Calculated properties

Y2AgIn2 (P63/mmc)
functional: DFT-r2SCAN
mean atomic volume: 26.2 Å³ per atom

Bi2FePdO6 (Pc)
functional: r2SCAN+U+rVV10
mean atomic volume: 12.7 Å³ per atom